Calculated properties

Within r2SCAN+rVV10, the ligand transfer F* + SiF2Cl2 → Cl* + SiF3Cl, which hands Cl to a top La atom (originally bonded to 9 F) on (0001) LaF₃ (1.33 nm² slab cell) (remark: other bonds change too) is found to have a product-state length of the new Cl-La bond of 2.92 Å.